{"compound": "Mg8Ru4AlIn3", "space_group": "Imm2", "method": "DFT-r2SCAN", "average nearest-neighbor distance around Al (CN = 3) [Å]": 2.546}
{"compound": "Y4Al3FeI4", "space_group": "Cm", "method": "rev-vdW-DF2", "average nearest-neighbor distance around Al (CN = 3) [Å]": 2.464, "average nearest-neighbor distance around Fe (CN = 3) [Å]": 2.354}
{"compound": "Mg8Ru4Al3In", "space_group": "Imm2", "method": "DFT-r2SCAN", "average nearest-neighbor distance around Al (CN = 3) [Å]": 2.514}